DFT results

Q: What does r²SCAN give for the Σ3 (7 7 -11)/(-5 -5 13) [1-10] asymmetric tilt grain boundary in copper, fcc phase (remark: a lower structure may exist)?
A: The shortest Cu-Cu distance is 2.39 Å.

Task: estimate the LAK on r2SCAN geometries result for an O atom (bonded to 1 In and 2 Ga; 2.76 Å from the defect) at an O vacancy holding one H (charge +1; as H on metal; the missing O was bonded to 1 In, 2 Ga and 1 Zn; nearest metals Zn at 1.9 Å, In at 2.0 Å, Ga at 2.4 Å, Ga at 2.9 Å and Ga at 3.2 Å) in a-InGaZnO (In:Ga:Zn = 1:2:1) (remark: such values missed their lab check; a learned potential made the glass; includes a lasting rearrangement of the glass).
Answer: quadrupole coupling C_Q of ¹⁷O 5.09 MHz